Calculated properties

We ran DD-PBE0 on HSE06 geometries on a pair made of a Ge dopant on an Y site and a Si dopant on an Y site in cubic Y2O3 (Ia-3, No. 206) (charge +1, spin 1/2, on the Y site with 6 O at a mean 2.28 Å and the Y site with 6 O at a mean 2.28 Å, about C1 symmetry, nucleus: Ge with 3 O at 1.82 to 1.89 Å, part of the defect and with the most spin) (remark: this charge is never the stable one; the isotropic part lacks core polarization) and found that its a_iso(⁷³Ge) is -781 MHz and its ⁷³Ge anisotropic hf coupling A_aniso (A∥ = A_iso + 2A_aniso) is -17.2 MHz.

We ran HSE on a Pd dopant on a Si site in zinc-blende Si0.5Ge0.5 (F-43m, No. 216) (an ordered alloy, charge +1, spin 1/2, about C3v symmetry, nucleus: Ge with 4 Si at 2.40 Å, 3.86 Å from the atom with the most spin, mean of 3 alike) (remark: sensitive to the k-mesh; the isotropic part lacks core polarization) and found that its a_iso(⁷³Ge) is -8.28 MHz and its ⁷³Ge anisotropic hf coupling A_aniso (A∥ = A_iso + 2A_aniso) is -1.94 MHz.

We ran r²SCAN on HSE06 geometries on a Cr dopant on a Ge site in rutile GeO2 (P42/mnm, No. 136) (charge +1, spin 1/2, about D2h symmetry, nucleus: Ge with 6 O at 1.87 to 1.96 Å, 3.46 Å from the atom with the most spin, mean of 4 alike) (remark: the isotropic part lacks core polarization) and found that its a_iso(⁷³Ge) is -4.26 MHz and its ⁷³Ge anisotropic hf coupling A_aniso (A∥ = A_iso + 2A_aniso) is -0.27 MHz.

We ran DD-PBE0 on HSE06 geometries on N on Ge's site next to a vacancy of Ge in diamond-cubic Ge (Fd-3m) (at the measured lattice, charge -2, spin 1/2, about Cs symmetry, nucleus: Ge with 4 Ge at 2.46 to 2.53 Å, 2.53 Å from the atom with the most spin, mean of 2 alike) (remark: probably depends on the cell's size; sensitive to the k-mesh; the isotropic part lacks core polarization) and found that its a_iso(⁷³Ge) is -25.0 MHz and its ⁷³Ge anisotropic hf coupling A_aniso (A∥ = A_iso + 2A_aniso) is -3.14 MHz.

We ran DD-PBE0 on HSE06 geometries on Ge on Al's site next to N on O's site in α-Al2O3 (R-3c) (charge +1, spin 1/2, about C1 symmetry, nucleus: Ge with 1 N at 1.85 Å and 5 O at 1.85 to 1.99 Å, part of the defect, 1.85 Å from the atom with the most spin) (remark: the isotropic part lacks core polarization) and found that its a_iso(⁷³Ge) is 20.2 MHz and its ⁷³Ge anisotropic hf coupling A_aniso (A∥ = A_iso + 2A_aniso) is 0.39 MHz.

When a pair made of a Ge dopant on an In site and a Mg dopant on an In site in bixbyite In2O3 (Ia-3, No. 206) (charge +1, spin 1/2, on the In site with 6 O at a mean 2.18 Å and the In site with 6 O at a mean 2.19 Å, about C1 symmetry, nucleus: Ge with 6 O at 1.91 to 1.98 Å, part of the defect, 5.12 Å from the atom with the most spin) is calculated with HSE (remark: a lower, rearranged state exists; the isotropic part lacks core polarization), the a_iso(⁷³Ge) is 0.21 MHz and the ⁷³Ge anisotropic hf coupling A_aniso (A∥ = A_iso + 2A_aniso) is -0.02 MHz.

We ran r²SCAN on HSE06 geometries on a pair made of a Ge dopant on an Al site and a native N interstitial in wurtzite AlN (charge +1, spin 1/2, about Cs symmetry, nucleus: Ge with 4 N at 1.83 to 1.86 Å, part of the defect, 1.83 Å from the atom with the most spin) (remark: the isotropic part lacks core polarization) and found that its a_iso(⁷³Ge) is 13.5 MHz and its ⁷³Ge anisotropic hf coupling A_aniso (A∥ = A_iso + 2A_aniso) is 0.55 MHz.